DFT results

Crystal  Space group  Case  Method  Remark  Result
Y4Ni3Bi8  P-4m2  neutral Ni interstitial, 30-atom cell  DFT (LDA)  -  electronic density of states near the Fermi level (within about 0.4 eV) 0.586 states/eV per atom
rhombohedral In7PAs4Sb2  R3m  -  DFT-HSE06  -  theoretical HOMO-LUMO gap 0.086 eV
tetragonal Ca2MgRh4As3  P-4m2  point defect P_As (4-fold site), substitution level 1/12  DFT-r2SCAN  -  a-axis length 4.001 Å; lattice constant c 11.06 Å; mean dopant–neighbour distance over the 4 closest atoms 2.308 Å; relative change in mean atomic volume -0.710 %
monoclinic La4Rh4InGa  C2/m  -  DFT-r2SCAN  doubtful: the cell and its end members may not have kept one structure  energy relative to the composition-weighted average of La2Rh2Ga and La2Rh2In in their Cmce forms -1.276 meV per atom
orthorhombic LaCe2Fe3Ge9  Fmm2  -  DFT-r2SCAN  -  mass density 7.536 g cm⁻³; mean nearest-neighbor separation 2.441 Å; a-axis length 6.063 Å; unit-cell parameter b 18.20 Å; lattice constant c 9.910 Å; average distance between Ce and its 17 nearest neighbours 3.271 Å
monoclinic In4P2AsSb  Cm  point defect C_As (site 2 of 2), substitution level 1/6  DFT-r2SCAN  -  a-axis length 7.395 Å; unit-cell parameter b 4.272 Å; lattice constant c 28.43 Å; mean dopant–neighbour distance over the 4 closest atoms 2.230 Å; relative change in mean atomic volume -2.522 %
monoclinic Fe2Pt4Ni3  C2/m  (100) face, 7.8 Å thick film  DFT-HSE06  -  WF 4.33 eV
PVS4  C2/m  sheet, 2 layers  r²SCAN+D3(BJ)  -  electronic density of states near the Fermi level (within about 0.2 eV) 0.393 states/eV per atom; spin polarization near the Fermi level 97.08 %; largest local spin magnetic moment μ_spin 1.803 μB